First-principles data

CoMn2Ni [C2/m, #12] by MACE-MPA-0 (machine-learned potential) => volume 11.6 Å³/atom